[PBE] NaSmSe2 in Fd-3m (remark: 4f moments left out): net magnetic moment = 0.0 μB per atom
[r2SCAN+rVV10] AgInSiS4 in I-4: net magnetic moment = 0.0 μB per atom
[r2SCAN] PbFCl-type LaSeF: net magnetic moment = 0.0 μB per atom
[r2SCAN+U] MnGdO3 in #62: net magnetic moment = 0.6 μB per atom